DFT results

Formula & Space group & Case & Method & Calculated band gap [eV] \\
\hline
PdAu3Sn2 & C2/m & +0.75% biaxial strain in the (001) plane & DFT-PBE & 0.00 \\
Se1 Sn2 Te3 & Imm2 & in the Mo$_{2}$SeTe$_{3}$ lattice & rev-vdW-DF2 & 0.00 \\